Simulation summary

compound, system, method, remark, result
gaseous SnH(OMe)3, name: hydridotrimethoxotin, ωB97M-V//ωB97X-D3(BJ), -, Sn 5p share of the extra electron's orbital in the relaxed anion 36 %; O 2p share of the extra electron's orbital in the relaxed anion 28 %; Sn 5s share of the extra electron's orbital in the relaxed anion 23 %; H 1s share of the extra electron's orbital in the relaxed anion 5 %; root-mean-square radius of the extra electron's orbital in the relaxed anion 2.0 Å
clean Ru(0001) surface, "reaction Hf(MeCp)2Me(OMe) → C14H19HfO* + H* (by C-H scission; Hf(MeCp)2Me(OMe) = methoxo(methyl)bis(methylcyclopentadienyl)hafnium) at a full inhibitor layer of bis(dimethylamino)dimethylsilane (bound by SiMe2(NMe2)2 → SiC6H17N2* + ½ H2; 1.9 per nm²), cell footprint 1.57 nm²", r²SCAN+rVV10, "not checked against measurements; the inhibitors move aside, over an unknown barrier", "transition-state energy (relative to the separated reactants) 0.84 eV; activation barrier (from the adsorbed state) 1.66 eV; shift of the transition-state energy by the inhibitor (inhibited less uninhibited surface, each at its best site) 3.16 eV; reaction energy (from the separated reactants to the adsorbed products) 0.05 eV"